Calculations on AlN3ScY (C2/m) with PET-MAD-S 1.6 (machine-learned potential) yield an atomic volume of 12 Å3/atom.

With HSE06@PBE, we obtain for HfIn2MgO6 (P-3m1) (under uniaxial strain of +0.75% in the [11-20] direction) a theoretical electronic band gap of 3.0 eV.

With DFT (PBEsol), we obtain for As4CdMg4Zn (Pm) ((100)-plane biaxial strain: -0.5%) a harmonic average of the effective mass of holes over crystal directions of 0.266 m_e, an energy difference ΔE with respect to the unstrained lattice of 0.377 meV/atom and a mean in-plane stress σ_∥ (positive = tensile) of -0.517 GPa.

Calculations on GaIn2N4Y (Pm) with DFT (r2SCAN) yield a shortest center-to-vertex distance in the Y coordination polyhedron of 2.214 Å and a distance from yttrium to the furthest atom in its first coordination sphere of 2.308 Å.

Calculations on Al3BAs4 (Cm) with DFT (PBE) yield a mass density of 3.861 g cm⁻³, an average nearest-neighbor distance of 2.297 Å, a lattice parameter a of 14.46 Å, a b-axis length of 3.872 Å, a cell parameter along the c axis of 6.765 Å and a β angle of the conventional unit cell of 117.3 °.

Calculations on CaCu2Si2 (I4/mmm) with DFT (PBEsol) yield a lowest ω_opt(Γ) (< 0 if imaginary) of 106.6 cm⁻¹.

With DFT (PBE), we obtain for BiS4SbSn (I-4m2) an atomic volume of 26 Å3/atom.

With DFT (PBE), we obtain for hcp Cd (uniaxially strained by +2.25% along [11-20], zero transverse strain) a density of electronic states g(E) within roughly 0.2 eV on either side of the Fermi level of 0.321 states/eV per atom, a ⟨v_F⟩ of 11.82 10⁵ m/s, an energy difference ΔE with respect to the unstrained lattice of 1.960 meV/atom and a uniaxial normal stress (compression negative) of 1.173 GPa.

With DFT (r2SCAN), we obtain for InN2Sc (R-3m) (external pressure of 2 GPa) a static dielectric constant of 38.

Calculations on MgCd2ZnS4 (P3m1) (+0.8% uniaxial strain along [11-20]) with mBJ yield a harmonic average of the effective mass of holes over crystal directions of 0.805 m_e.

With DFT (r2SCAN), we obtain for orthorhombic BaO3Pb a lowest ω_opt(Γ) (< 0 if imaginary) of 64.46 cm⁻¹.

With LDA (VWN), we obtain for FePt3 (Pm-3m) (fixed Ni3Fe cell) a density of electronic states g(E) within roughly 0.2 eV on either side of the Fermi level of 1.263 states/eV per atom, a ⟨v_F⟩ of 3.662 10⁵ m/s, a spin polarization near the Fermi level of -7.95 % and a maximum spin magnetic moment on a single atom of 2.072 μ_B. Experimentally, unstrained FePt3 (Cu3Au type, Pm-3m) has an ordered moment of 3.3 μB (for Fe, 0 K, saturation moment).